Simulation summary

* reconstructed clean C54-TiSi2(001) after adsorption of 0.6 N per nm², cell area 1.57 nm²: r2SCAN+rVV10 (remark: a rebuilt layer, which a real surface needn't reach; from a provisional projection) mean Ti–N ICOHP for added N bonded to 1 Si and 3 Ti -3.67 eV, ICOBI N–Ti bond order averaged over added N with 1 Si and 3 Ti neighbors 0.60, avg. N–Si ICOHP, added N bonded to 1 Si and 3 Ti -7.72 eV, mean N–Si ICOBI bond order of added N atoms bonded to 1 Si and 3 Ti 0.82